Simulation summary

We ran transition-state theory on HSE06-D3(BJ)//r2SCAN+rVV10 on (tert-butyl)phosphine adsorbed on H/Si(100)-(2×1) at one H per dimer atom (supercell area of 1.18 nm²) (remark: not checked against measurements) and found that its log10 of the rate constant of molecular desorption in s⁻¹ (150 °C) is 12.1 and its log10 of the rate constant of molecular desorption in s⁻¹ (250 °C) is 12.9. When aqueous [Sn(OH)5(H2O)]⁻ (octahedral, singlet) is calculated with ωB97M-V/SMD//B3LYP-D4 with 12 explicit outer waters, the mean total intrinsic atomic orbital charge on the outer waters is -0.41 e.